Calculated properties

Crystal & Case & Functional & Remark & log10 k$_{des}$ (k$_{des}$ in s⁻¹) for the gaseous product at 250 °C & log10 of the probability of reaction per gas-surface collision at 250 °C \\
\hline
a-SiO$_2$ with a surface OH coverage of 4.1 per nm² & reaction O-H* + AlMe3 → O-AlMe2* + CH4 (AlMe3 = trimethylaluminium) at a full inhibitor layer of acetic acid (bound by AcOH + OH* → C2H3O2* + H2O; 3.4 per nm²), less one molecule per cell,, 1.45 nm² supercell, gas pressure 10 Pa & transition-state theory on r²SCAN+rVV10 & not checked against measurements; one patch of a glass that a learned potential made; the slab has a lower form; with estimated vibrations & 12.5 & -1.3 \\